Crystal & Symmetry & System & Method & Remark & Result \\
\hline
a-Al$_2$O$_3$ (7.2 OH/nm²) & - & Si atom (bonded to O and 3 C) of intact adsorbed SiMe3(OMe), coverage 0.90 per nm² & r2SCAN+rVV10 & one small patch, and a learned potential made the glass; the surface is metastable, as it has a lower form & Si–O bond length 1.73 angstrom; shortest Si-C bond distance 1.85 angstrom; longest Si–C bond length 1.87 angstrom; Δz above the uppermost heavy atom of the adsorbate-free surface 1.4 angstrom \\
solid Ga2(NEt2)2(tBu)2Cl2 & - & molecular crystal, space group P-1, 1 formula unit per primitive cell & r2SCAN+rVV10//rev-vdW-DF2 & the same calculation in rev-vdW-DF2 missed its lab check on differences between like compounds; melting and decomposition are ignored; a very soft mode may overstate the entropy and pressure & log10(p$_{vap}$/Pa) at 25 °C -7.0; log10(p$_{vap}$/Pa) at 150 °C 0.1; log10(p$_{vap}$/Pa) at 200 °C 1.9; log10(p$_{vap}$/Pa) at 250 °C 3.4; T$_{sub}$ at a vapor pressure of 1 Torr 479 K \\
clean Ru(0001) & - & reaction HfCp(NMe2)3 → C11H22HfN3* + H* (by C-H scission; HfCp(NMe2)3 = (cyclopentadienyl)tris(dimethylamido)hafnium) at a full inhibitor layer of pyridine (bound by pyridine → pyridine*; 2.5 per nm²), less one molecule per cell,, 1.57 nm² cell & optB88-vdW//r2SCAN+rVV10 & not checked against measurements & transition-state energy relative to the separated reactants -1.09 eV; activation energy from the adsorbed state 0.59 eV; change in transition-state energy due to the inhibitor (inhibited − uninhibited, most favorable site on each) 1.09 eV; reaction energy with the products still adsorbed, referenced to the separated reactants -1.88 eV \\
Al(C$_2$H$_5$)$_2$F* dissociation into Al(C$_2$H$_5$)F* and C$_2$H$_5$* on the Al/Ir-terminated IrAl(110) surface & - & - & optB88-vdW//rev-vdW-DF2 & the same calculation in rev-vdW-DF2 missed its lab check & forward activation barrier from the adsorbed reactant 0.15 eV; energy of the activated complex relative to the reactant in the gas phase -2.10 eV \\
bare W(110) & - & reaction Hf(NEtMe)4 → C12H31HfN4* + H* (by C-H scission; Hf(NEtMe)4 = tetrakis(ethylmethylamido)hafnium) at a full inhibitor layer of pyridine (bound by pyridine → C5H4N* + ½ H2; 4.7 per nm²), less one molecule per cell,, 1.48 nm² cell, gas at 10 Pa & transition-state theory on optB88-vdW//r2SCAN+rVV10 & not checked against measurements; assumes that the H is carried off; the inhibitors move aside, over an unknown barrier; with estimated vibrations & log10 of the site-normalised net rate (s⁻¹) at 150 °C, parallel reactions not considered -12.0; log10 of the site-normalised net rate (s⁻¹) at 250 °C, parallel reactions not considered -11.1; log10 of the site-normalised net rate (s⁻¹) at 350 °C, parallel reactions not considered -10.4 \\
initially bare Mo(100), after adsorbing 2.5 F per nm² & - & reaction F(g) → F(surface), 0.79 nm² cell & r2SCAN+rVV10 & this method missed its lab check; a rebuilt layer, which a real surface needn't reach; r2SCAN+rVV10's magnetism here may be an artefact & mean ΔE$_{rxn}$ from zero up to this coverage -5.43 eV \\
the reaction cyclo[C(CH2CH3)CH2CH2CH2CH]* → cyclo[C(CH2CH3)CH2CH2CHCH]* + H* on Rh(211) & - & - & rev-vdW-DF2 & this method missed its lab check & forward activation barrier from the adsorbed reactant 0.31 eV; energy of the activated complex relative to the reactant in the gas phase -1.72 eV \\
aqueous [Mn(NH$_3$)$_6$]³⁺ ion & - & octahedral, quintet & B3LYP-D4/C-PCM with no outer waters & - & largest harmonic wavenumber 3558 cm^-1 \\
α-cristobalite SiO$_2$(101) surface with 2.4 OSi(CH3)3 and 2.4 OH groups per nm² & - & - & HSE06 ΔSCF on r2SCAN+rVV10 geometries & its lab check passed, but had no case like this; one of several forms of this termination & interior Si 2p3/2 XPS peak position (ca. 7 Å deep) on a vacuum-referenced binding-energy scale calibrated with one measured line 107.87 eV; interior O 1s XPS peak position (ca. 7 Å deep) on a vacuum-referenced binding-energy scale calibrated with one measured line 537.23 eV \\
amorphous gallium zinc oxide with an atomic Ga:Zn ratio of 5:1 & - & Ga atom (neighbours O at 1.82, 1.85 and 1.86 Å; H at 1.60 Å; nearest metal Zn at 3.10 Å; 1.6 Å from the defect) at an O vacancy holding one H (charge +1; as H on metal; the missing O was bonded to 2 Ga and 2 Zn; nearest metals Ga at 1.9 Å, Zn at 2.0 Å, Zn at 2.3 Å, Ga at 2.4 Å and Ga at 3.2 Å) & r2SCAN & such values missed their lab check; a learned potential made the glass & ⁷¹Ga quadrupole coupling constant (C_Q) -17.2 MHz; EFG asymmetry parameter η 0.69 \\
vacant O site with 2 of the surrounding O atoms replaced by 2 N near the SiO$_2$/InGaZnO$_4$ interface (both amorphous, model 2) & - & 0.5 Å into the amorphous InGaZnO4 from interface 2 & HISS & one site in one model; the defect moves or rebonds away from this site; includes a wider rearrangement of the stack; an unsure charge correction; the same calculation in HSE06 missed its lab check & (+4/+2) charge transition level above the a-InGaZnO$_4$ VBM 2.26 eV; (+2/0) charge transition level above the a-InGaZnO$_4$ VBM 2.49 eV \\
monoclinic HfO2 & P21/c & S migration by the vacancy mechanism, path: the lowest for long-range travel within one plane, on O's site, paired with a vacancy of O, charge 0 & HSE06 & a rival form or path lies close; not checked against measurements & activation volume for migration (positive when the barrier increases with pressure) 5.7 Å³; slope of migration energy vs. tensile biaxial strain in the (001) plane -106 meV/%; slope of the hopping barrier versus tensile strain for uniaxial loading along [100] -71 meV/% \\
Si-doped monoclinic HfO$_2$ (P21/c) with 6.25% of cation sites substituted & - & clamped to the polar phase's (111) plane at 0% biaxial strain, in its own lowest orientation, one quasi-random Hf30Si2O64 cell & r2SCAN+rVV10 & not checked against measurements; the monoclinic phase is strongly distorted & average low-frequency dielectric constant at constant strain 24.3; low-frequency clamped dielectric constant normal to the film, long axis at about 55° and twofold axis at about 55° to the normal, normal within its acute angle 19.9; tr(ε$_∞$)/3 4.49; lowest eigenvalue of the clamped static dielectric tensor 15.7; ε$_2$^S (static, ε$_1$^S ≤ ε$_2$^S ≤ ε$_3$^S, principal values) 23.0; largest principal static relative permittivity ε^S 34.4 \\
interstitial hydrogen in an amorphous HfO$_2$ stack between TiN(001) electrodes, enriched by 5.2 O per nm² & - & 3.2 Å inside the electrode from interface 1, 8.6×10¹³ per cm² & r2SCAN & one site in one model & closest-neighbor bond length of the H atom, to Ti 1.78 angstrom; charge state of the H atom by Bader charge partitioning -0.39 e \\
gas-phase dissociative electron attachment e⁻ + VO(OiPr)2 → V(OiPr)2 + O⁻ & - & - & ωB97M-V//ωB97X-D3(BJ) & not checked against measurements & E$_{th}$ (thermochemical, 0 K) 4.32 eV \\
substitutional nitrogen impurity (N_O) in amorphous In$_2$O$_3$ & - & mean over sites, Fermi level at the conduction band minimum, against ½N2 and ½O2 & DD-PBE0 & a learned potential made the glass; not checked against measurements, and a related check on crystals missed; a single hole may be bound too weakly & ΔE$_f$ (charge 0) 4.73 eV \\
amorphous InGaZnO4 (cooled at 270 K/ps) & - & Zn atom (bonded to 3 O; to 4 O without the defect; 2.58 Å from the defect) at an O vacancy (charge 0; the missing O was bonded to 1 In, 1 Ga and 2 Zn; nearest metals Ga at 1.7 Å, In at 1.8 Å, Zn at 2.5 Å, Zn at 2.6 Å and Ga at 3.4 Å) & r2SCAN & such values missed their lab check; a learned potential made the glass & nuclear quadrupole coupling constant C_Q of ⁶⁷Zn 58.1 MHz; EFG asymmetry parameter η 0.26 \\
reaction CuO(iPr-amd)* → Cu(iPr-amd)* + O* on Cu(111) & - & iPr-amd: N,N'-diisopropylacetamidinate & optB88-vdW//rev-vdW-DF2 & the same calculation in rev-vdW-DF2 missed its lab check; the saddle has no imaginary mode on a rigid slab & forward activation barrier from the adsorbed reactant 0.76 eV \\
rutile SnO$_2$ & - & substitutional Nb impurity at the Sn site, charge +1 & HSE06 & - & Nb self-force constant along the softest principal axis 18.9 eV/Å²; intermediate principal value of the onsite force-constant tensor Φ$_{ii}$ of the niobium atom 24.0 eV/Å²; maximum principal value of the onsite force-constant tensor Φ$_{ii}$ of the niobium atom 32.6 eV/Å² \\
aluminum-doped tetragonal HfO$_2$ (space group P42/nmc) with Al on 6.25% of its cation sites and compensating vacancies on 1.56% of its O sites & - & clamped to the polar phase's (111) plane at -1% biaxial strain, in its own lowest orientation, one quasi-random Hf30Al2O63 cell & r2SCAN+rVV10 & the tetragonal cell is distorted, and is tetragonal only on average & effective coordination of Al atoms 4.0; mean bond length around Al 1.792 angstrom; effective coordination of Hf atoms 6.5; mean bond length around Hf 2.123 angstrom; effective coordination of O atoms 3.2; mean bond length around O 2.097 angstrom \\
a-InGaZnO (In:Ga:Zn = 1:1:2) & - & O atom (neighbours Ga at 1.91 Å (which has 5 O), Zn at 2.08 Å (4 O), Zn at 2.09 Å (4 O), In at 2.21 Å (6 O); 2.25 Å from the defect) at an O vacancy (charge +2; the missing O was bonded to 1 In, 1 Ga and 2 Zn; nearest metals Zn at 1.7 Å, In at 2.3 Å, Ga at 2.5 Å, Zn at 3.1 Å and Zn at 3.3 Å), 1 eV broadening, energy scale calibrated to ZnO's measured peak & r2SCAN with half a core hole & not checked against measurements; a learned potential made the glass; includes a lasting rearrangement of the glass & O K-edge absorption cross section at the 1st of 3 peaks 0.88 Mb; X-ray absorption cross-section σ at the 2nd of 3 O K-edge peaks 1.31 Mb; σ$_{abs}$ at the 3rd of 3 O K-edge peaks 0.50 Mb \\
Si on Mo's site in free-standing monolayer 2H-MoS2 & - & - & dielectric-dependent range-separated hybrid r2SCAN & such values missed their lab check & (+/0) donor level above the valence band 0.38 eV; (+/0) donor level below the conduction band 2.37 eV; (+1/0) charge transition level relative to the vacuum level -6.28 eV; (0/−) acceptor level above the valence band 1.57 eV; (0/−) acceptor level below the conduction band 1.19 eV; (0/-1) charge transition level relative to the vacuum level -5.09 eV \\
an isolated pair of neutral C and Si atoms & - & lowest electronic state found, spin-unrestricted & scalar-relativistic r2SCAN & spin-contaminated, so the true ground state's may differ & number of excess majority-spin electrons at a distance of 1.2 Å 0.00; number of excess majority-spin electrons at a distance of 1.3 Å 0.00 \\
the gas-phase dissociative ionization e⁻ + SiMe2Cl2 → SiMe2Cl + Cl⁺ + 2 e⁻ & - & - & PBE0-D3(BJ)//ωB97X-D3(BJ) & not checked against measurements & E$_{th}$ (thermochemical, 0 K) 17.80 eV \\
isolated system of one neutral lithium atom and one neutral molybdenum atom & - & lowest electronic state found, relative to the separate atoms & scalar-relativistic LDA & not checked against measurements & interaction energy at a separation of 0.1 Å 8634.6 eV; interaction energy at a separation of 0.125 Å 5960.1 eV; interaction energy at a separation of 0.15 Å 4310.9 eV; interaction energy at a separation of 0.2 Å 2511.9 eV; interaction energy at a separation of 0.25 Å 1628.6 eV; interaction energy at a separation of 0.3 Å 1120.2 eV \\
neutral Ir atom interacting with a second neutral Ir atom in vacuum & - & lowest electronic state found, head-on collision, by centre-of-mass energy & scalar-relativistic MP2 & not checked against measurements; lacks spin-orbit coupling, which matters here & minimum approach distance at an energy of 30 eV 1.436 angstrom; minimum approach distance at an energy of 100 eV 1.221 angstrom; minimum approach distance at an energy of 300 eV 1.006 angstrom \\
the gas-phase reaction Ru(chd)(CO)3 → Ru(chd)(CO)2 + CO & - & chd: 1,3-cyclohexadiene & a collision-limit estimate on ωB97M-V//PBE0-D3(BJ) & not checked against measurements & upper bound on log10(k∞/s⁻¹) at 200 °C 1.0; upper bound on log10(k∞/s⁻¹) at 300 °C 4.0; upper bound on log10(k∞/s⁻¹) at 400 °C 6.1 \\
monoclinic HfO$_2$(001) slab supported on non-crystalline SiO$_2$ & - & O atom (bonded to 1 Si at 1.61 Å and 1 Hf at 1.98 Å with an angle of 124°; 3.6 Å from the defect's centre; 0.1 Å into the amorphous SiO2 from the interface) at an O vacancy (charge -2; 1.8 Å into the monoclinic HfO2 from the interface) in a stack & HSE06 ΔSCF & atoms' shifts narrowly missed their lab check; one small model of the interface; includes this model's interface dipole & O 1s XPS chemical shift from the mean line inside the monoclinic HfO$_2$ layer of the defect-free stack -0.44 eV \\
V_O + H near the interface of a-Al$_2$O$_3$ on a-SiO$_2$ & - & 1.2 Å into the amorphous Al2O3 from interface 1 & HSE06 & one site in one model; a nearby site is lower; a lower state of another sort isn't counted; includes a wider rearrangement of the stack; a lower structure may be missing; not checked against measurements & energy released on binding a free H atom, with the Fermi level at mid-gap of amorphous Al$_2$O$_3$ 2.58 eV \\
dimer-reconstructed Si(100)-(2×1) surface with each dimer atom capped by one H & - & etch step (*Si)SiF3 + HCl(g) → *SiH + SiClF3(g) (HCl breaking the last Si-Si back bond; once the site has reacted with 2 HF), 1.18 nm² cell & ωB97M-V//r2SCAN+rVV10 & not checked against measurements; other bonds change too; the product probably lies well above its usual form & overall reaction energy, separated reactants to separated products -0.01 eV \\
Si$_2$N$_2$O & Cmc2$_1$ & O-on-N antisite, charge 0, spin 1/2, about C1 symmetry, nucleus: O with 2 Si at 1.62 to 1.63 Å, 1.62 Å from the atom with the most spin & r2SCAN on HSE06 geometries & this charge is never the stable one; in a test radical the isotropic part was over 25% off the all-electron value & isotropic part of the ¹⁷O hyperfine tensor -41.3 MHz; ¹⁷O dipolar hyperfine coupling T (A∥ = a$_{iso}$ + 2T) -15.0 MHz \\
isolated system of one neutral aluminum atom and one neutral thallium atom & - & lowest electronic state found, classical scattering by the repulsive part of the potential, by centre-of-mass energy & scalar-relativistic LDA & not checked against measurements & momentum-transport cross section for collisions at 100 eV 4.09 Å²; momentum-transport cross section for collisions at 300 eV 2.53 Å²; momentum-transport cross section for collisions at 1000 eV 1.31 Å²; momentum-transport cross section for collisions at 3000 eV 0.657 Å² \\